Crystal & Space group & Case & Functional & Remark & Net spin moment of the cell [μB] & Largest spin moment on one atom [μB] \\
\hline
Al$_{2}$As$_{2}$InSb & No. 156 & Zn$_{\mathrm{In}}$ defect (next to 1 As and 3 Sb), substitution level 1/8 & r²SCAN & doubtful: the moment doesn't fit the electron count, so bands are partly filled on this k-mesh & 0.556 & 0.046 \\
MgS$_{3}$Zn$_{2}$ & No. 157 & P$_{\mathrm{S}}$ defect (next to 4 Zn), substitution level 1/18 & PBEsol & doubtful: the moment doesn't fit the electron count, so bands are partly filled on this k-mesh & 0.505 & 0.101 \\
cubic barium tin oxide & - & Na$_{\mathrm{Sn}}$ defect, substitution level 1/8 & r²SCAN & - & 3 & 0.233 \\
BaFe$_{2}$O$_{8}$P$_{2}$ & No. 148 & Sn$_{\mathrm{P}}$ defect, doped with 25% tin & LDA+U & - & 17 & 4.114 \\
H$_{3}$ILiN & No. 4 & V$_{\mathrm{H}}^{0}$ defect (site 2 of 3), periodic cell with 48 atoms & r²SCAN+rVV10 & - & 1 & 0.312 \\
As$_{5}$Ga$_{3}$In$_{4}$P$_{2}$ & No. 160 & P$_{\mathrm{i}}^{0}$ defect, periodic cell with 42 atoms & LDA & doubtful: the moment doesn't fit the electron count, so bands are partly filled on this k-mesh & 0.536 & 0.174 \\
FrYPo₂ & P6₃/mmc & substitutional I on the Po site (I_Po), I doping level: 6.25% & MS0 & doubtful & 0.333 & 0.045 \\
Cs3PS3 & R3m & neutral Cs vacancy, 28-atom cell & LDA & - & 1 & 0.419 \\